First-principles data

DD-RSH-CAM predicts that the point defect Pt_Bi in rhombohedral Bi2Te3 has a nearest-neighbour Pt–Te distance, charge state +1 of 2.70 Å, a magnitude of the Pt displacement from its lattice site for defect charge +1 of 0.34 Å, a nearest-neighbour Pt–Te distance, charge state -1 of 2.66 Å and a magnitude of the Pt displacement from its lattice site for defect charge -1 of 0.26 Å.